Calculated properties

When a dilute Cd impurity in cubic SnCoFe2 (F-43m) is calculated with DFT-r2SCAN, the ΔH_sol(Cd) is 0.82 eV, the Cd solution enthalpy at saturation is 0.82 eV and the volume change per Cd solute atom is 0.8 Å^3.

When a dilute Cd impurity in α-iron disilicide is calculated with DFT-r2SCAN, the ΔH_sol(Cd) is 1.69 eV, the Cd solution enthalpy at saturation is 1.69 eV and the volume change per Cd solute atom is 8.7 Å^3.

When a dilute Cd impurity in orthorhombic V3SiC (Cmcm) is calculated with DFT-r2SCAN, the ΔH_sol(Cd) is 1.65 eV, the Cd solution enthalpy at saturation is 1.65 eV and the volume change per Cd solute atom is 7.9 Å^3.